First-principles data

## Co4AuSn5 (P4/mmm, #123)
DFT-r2SCAN results
density of states N(E) averaged over approximately EF ± 0.2 eV: 0.532 states/eV per atom
spin polarization around the Fermi energy: -12.09 %
largest local magnetic moment (spin contribution): 1.096 μB

## TaTiCu (P4/nmm), on the lattice of HfTiCu
DFT-PBEsol results
density of states N(E) averaged over approximately EF ± 0.2 eV: 1.226 states/eV per atom